{"formula": "reaction Mo((CH3)3CN)2(N(CH3)2)2* → Mo((CH3)3CN)2(CH3NCH2)(N(CH3)2)* + H* on Mo(110) precovered with 24.0 B per nm²", "case": "supercell area of 1.75 nm²", "xc": "rev-vdW-DF2", "remark": "this method missed its lab check on clean surfaces' barriers; the barrier may be too high, as the path starts above the reactants' lowest state; the search may have missed a lower arrangement of the layer", "activation barrier from the adsorbed reactant [eV]": 1.66, "reverse activation barrier from the separately adsorbed products [eV]": 2.07, "energy of the transition state relative to the gas-phase reactant [eV]": -2.27}
{"formula": "CC(O)C(O)O* dissociation into CCO* and CO2* on Cu(111)", "xc": "rev-vdW-DF2", "remark": "this method missed its lab check", "activation barrier from the adsorbed reactant [eV]": 0.09}
{"formula": "decomposition of surface-bound N2O to surface-bound NO and nitrogen adatom on Rh(111)", "xc": "optB88-vdW//rev-vdW-DF2", "remark": "the same calculation in rev-vdW-DF2 missed its lab check", "activation barrier from the adsorbed reactant [eV]": 0.19, "energy of the transition state relative to the gas-phase reactant [eV]": -0.38}
{"formula": "decomposition of surface-bound Ru(CH2CHCHCH2) to surface-bound Ru(CH2CHCCH2) and hydrogen adatom on Ru(10-15)", "xc": "RPBE//rev-vdW-DF2", "activation barrier from the adsorbed reactant [eV]": 1.01}